GaKSb4Si2Se12 (#112) / r2SCAN+rVV10 / E_hull (compound itself excluded from the hull) 35 meV per atom
ordered Ba0.75Sr0.25Al2 (#25) / r2SCAN meta-GGA / E_hull (compound itself excluded from the hull) 11 meV per atom / total DOS at the Fermi energy 0.12 per eV per atom
In7SiCAs7S32 (P1) / r2SCAN+rVV10 / E_hull (compound itself excluded from the hull) 122 meV per atom
Ba4N2I (#166) / r2SCAN+rVV10 / E_hull (compound itself excluded from the hull) 8 meV per atom
Sn7Ti3ScSbO16 (#1) / r2SCAN meta-GGA (remark: with spin-orbit coupling) / E_hull (compound itself excluded from the hull) 51 meV per atom
BeSi4O9 (Ccc2) / r2SCAN meta-GGA / E_hull (compound itself excluded from the hull) 34 meV per atom
TiSO6H2 (#2) / r2SCAN meta-GGA / E_hull (compound itself excluded from the hull) 37 meV per atom
Nb12Sn7O44 (#2) / r2SCAN meta-GGA / E_hull (compound itself excluded from the hull) 27 meV per atom
Cu6Ge4Si6P12S (#217) / r2SCAN+rVV10 / E_hull (compound itself excluded from the hull) 39 meV per atom
MoSi2N4 (R3m) / r2SCAN+rVV10 / E_hull (compound itself excluded from the hull) -58 meV per atom / energy of cohesion 6.12 eV/atom
BiPtMg (#216) / r2SCAN+rVV10 (remark: with spin-orbit coupling) / E_hull (compound itself excluded from the hull) 55 meV per atom
CaLaNi4 (F-43m) / r2SCAN meta-GGA / E_hull (compound itself excluded from the hull) 12 meV per atom / total DOS at the Fermi energy 0.95 per eV per atom